ordered Ga0.25Al0.75P0.75Sb0.25 [No. 156], neutral v(Ga) defect, 32-atom cell by PBEsol+SOC (remark: doubtful: the moment doesn't fit the electron count, so bands are partly filled on this k-mesh) -> net spin moment of the cell 0.859 μB, largest spin moment on one atom 0.205 μB, largest orbital moment on one atom, in size 0.004 μB
CuSiO3 (copper metasilicate) [No. 51], Au(Cu) defect, 1 in 6 by rVV10 (remark: not the ground state) -> net spin moment of the cell 4 μB, largest spin moment on one atom 0.644 μB
ordered HfS1.6Se0.4 [No. 156], Cl(Se) defect (site 1 of 2), 1 in 6 by rVV10 (remark: doubtful: the moment doesn't fit the electron count, so bands are partly filled on this k-mesh) -> net spin moment of the cell 0.506 μB, largest spin moment on one atom 0.072 μB
ZnN6 [No. 5], C(N) defect (site 6 of 8), 8.33% C by PBEsol+D3 -> net spin moment of the cell 1 μB, largest spin moment on one atom 0.241 μB
ordered Hg0.2Zn0.8S0.4Te0.6 [No. 8], Sb(Zn) defect (site 1 of 4), 1 in 12 by PBEsol (remark: doubtful: the moment doesn't fit the electron count, so bands are partly filled on this k-mesh) -> net spin moment of the cell 0.795 μB, largest spin moment on one atom 0.175 μB
Bi2Ge3O9 [No. 176], As(O) defect (next to 1 Ge), 1 in 18 by PBEsol -> net spin moment of the cell 1 μB, largest spin moment on one atom 0.354 μB
β-silicon nitride [No. 176], Al(Si) defect, 1 in 12 by r2SCAN (remark: doubtful: the moment doesn't fit the electron count, so bands are partly filled on this k-mesh) -> net spin moment of the cell 0.777 μB, largest spin moment on one atom 0.171 μB
CdZn7O8 [P3m1], neutral Zn vacancy (site 6 of 7), 64-atom cell by PBEsol (remark: doubtful: the moment doesn't fit the electron count, so bands are partly filled on this k-mesh) -> net spin moment of the cell 1.374 μB, largest spin moment on one atom 0.288 μB